{"formula": "Pt₄RhV₃", "sg": "No. 38", "xc": "PBEsol", "atomic volume [Å3/atom]": 13.9}
{"formula": "Al₂MgSeS₃", "sg": "No. 8", "xc": "PBEsol", "electron effective mass [m0]": 0.32}
{"formula": "Fe3Pt2Ni3", "sg": "P4mm", "case": "neutral H interstitial, 32-atom cell", "xc": "r²SCAN+rVV10", "N(E) within ~0.4 eV of EF [states/eV per atom]": 0.671, "spin polarisation of the electronic states near the Fermi level [%]": -58.48, "total magnetic moment per cell [Bohr magnetons]": 48.58, "largest single-site spin moment (m_max) [Bohr magnetons]": 3.260}
{"formula": "Rh₃Ti₅", "sg": "No. 123", "case": "Ta_Ti (site 1 of 3), 1 in 20", "xc": "r2SCAN", "N(E) within ~0.4 eV of EF [states/eV per atom]": 0.797}
{"formula": "Zn₂BaSb₂", "sg": "No. 129", "case": "(1 0 0) slab, 7.6 Å film", "xc": "r2SCAN", "mean NN distance [angstrom]": 2.889, "slab thickness between the outermost nuclei [angstrom]": 5.210, "minimum interatomic distance [angstrom]": 2.685}
{"formula": "Pd₃Ba₈P", "sg": "No. 166", "case": "neutral P_Pd, 24-atom cell, from the pure elements", "xc": "MACE-MPA-0 (machine-learned potential)", "formation energy [eV]": -1.11}
{"formula": "RuY₆Sb₂", "sg": "No. 189", "case": "neutral V_Y (12-fold site), 27-atom cell, from the pure elements", "xc": "HSE06", "remark": "doubtful: it includes the strain energy of another functional's geometry", "formation energy [eV]": 2.01}
{"formula": "RhMgSb", "sg": "No. 216", "case": "(1 1 0) slab, 10.9 Å film", "xc": "r2SCAN", "surface energy γ [J/m²]": 1.05}
{"formula": "ZnNiCoGe", "sg": "No. 216", "xc": "r2SCAN", "atomic volume [Å3/atom]": 11.8}
{"formula": "W5Ag2", "sg": "C2/m", "xc": "PET-OMAD-S (machine-learned potential)", "remark": "without LO-TO splitting", "highest-frequency Γ mode without LO–TO splitting [cm-1]": 209}
{"formula": "Sc5AlN6", "sg": "Cmmm", "case": "neutral H interstitial, 24-atom cell, from the pure elements", "xc": "HSE06", "remark": "doubtful: it includes the strain energy of another functional's geometry", "formation energy [eV]": 1.19}
{"formula": "lanthanum scandate (LaScO₃)", "sg": "No. 187", "case": "(112̄0) slab, 8.9 Å film", "xc": "LDA", "ionisation energy [eV]": 5.05}
{"formula": "HgCdMgS₃", "case": "film, in (010) orientation,, about 8 Å thick ({100} on the underlying tetragonal axes), with Te for the outermost S", "xc": "PBEsol+D3", "ionisation energy [eV]": 4.82}
{"formula": "Sn₄S₃Se₄Te", "sg": "No. 6", "case": "neutral V_S (site 3 of 3), 24-atom cell", "xc": "PBEsol0", "calculated width of the largest electronic gap close to EF [eV]": 0.959, "calculated E_LUMO − E_HOMO [eV]": 0.959}
{"formula": "Al₅RhRu₄", "sg": "No. 83", "xc": "PBEsol", "single-crystal elastic constant C33 [GPa]": 345.8, "single-crystal elastic constant C44 [GPa]": 130.7, "Poisson's ratio from the Hill-averaged bulk and shear moduli": 0.277, "aggregate compressional wave velocity VP [km/s]": 6.772, "polycrystalline transverse sound velocity [km/s]": 3.762, "Debye characteristic temperature from elastic data [K]": 528.4}
{"formula": "Sn₂GeSi₉", "sg": "No. 156", "case": "neutral V_Si (site 3 of 9), 48-atom cell", "xc": "HSE06", "N(E) within ~0.4 eV of EF [states/eV per atom]": 0.145}
{"formula": "NiCoSi", "sg": "No. 62", "case": "(1 1 0) slab, 8.8 Å film", "xc": "HSE06", "work function [eV]": 4.60}
{"formula": "NiY₈", "sg": "No. 189", "case": "Er_Y (14-fold site), 6.25% Er", "xc": "r2SCAN", "remark": "doubtful", "total magnetic moment per cell [Bohr magnetons]": 3.537}
{"formula": "HgS", "sg": "Pmn21", "case": "(100) surface, 3.8 Å film", "xc": "r2SCAN", "absorptance of the freestanding film at 589 nm [%]": 1.289, "absorptance of the freestanding film at 193 nm [%]": 5.983}
{"formula": "Mg4IrPtAl2", "sg": "P-6m2", "case": "(11-20) surface, 4.3 Å film", "xc": "SG4", "calculated energy gap [eV]": 0.00}
{"formula": "Al₂CrHf₃C₂", "sg": "No. 156", "case": "B_C (next to 3 Cr and 3 Hf), 1 in 8", "xc": "PBEsol", "N(E) within ~0.4 eV of EF [states/eV per atom]": 0.462, "spin polarisation of the electronic states near the Fermi level [%]": 2.76, "total magnetic moment per cell [Bohr magnetons]": 3.894, "largest single-site spin moment (m_max) [Bohr magnetons]": 1.250}
{"formula": "Sb₄TeSe₃Br₄", "sg": "No. 156", "xc": "optB86b-vdW", "directional harmonic mean hole mass ⟨1/mh*⟩⁻¹ [m0]": 0.645, "alloy formation enthalpy from the P3m1 parent compounds SbTeBr and SbSeBr [meV per atom]": 2.776}
{"formula": "Sc6FeZn5", "sg": "C2/m", "xc": "PBEsol", "N(E) within ~0.4 eV of EF [states/eV per atom]": 0.701}
{"formula": "IrCuLaGe₂", "sg": "No. 119", "xc": "BEEF-vdW", "N(E) within ~0.2 eV of EF [states/eV per atom]": 0.698}